Within DFT (PBEsol), a 5-atom Ir cluster on bare TiN(100) (unreacted with the surface) (remark: the same calculation in r2SCAN+rVV10 missed its lab check; a larger cell may hold a lower, longer shape) is found to have an energy of the heaped or upright form less the flat-lying form of -1.28 eV.